First-principles data

the reaction cyclo[C(CH2CH3)(O)CHCHCHCH]* + O* → cyclo[C(CH2CH3)(O)CCHCHCH]* + OH* on Ru(10-15) | harmonic transition-state theory on RPBE//rev-vdW-DF2 | log10 of the forward rate constant in s⁻¹ (200 °C, per site at unit coverages): -5.3 | log10 of the forward rate constant in s⁻¹ (300 °C, per site at unit coverages): -2.1 | log10 of the forward rate constant in s⁻¹ (400 °C, per site at unit coverages): 0.2 | log10 of the backward rate constant in s⁻¹ (300 °C, per site at unit coverages): 1.4
Al(CH₃)₂Br* → Al(CH₃)₂* + Br* on Mo(321) | harmonic transition-state theory on rev-vdW-DF2 (remark: this method missed its lab check on barriers; the barrier may be too low, as DFT didn't follow the whole path) | log10 of the forward rate constant in s⁻¹ (200 °C): 11.1 | log10 of the forward rate constant in s⁻¹ (300 °C): 11.3 | log10 of the forward rate constant in s⁻¹ (400 °C): 11.5 | log10 of the backward rate constant in s⁻¹ (300 °C, per site at unit coverages): 4.4 | log10 of the reaction probability per collision from the gas (300 °C): 0.0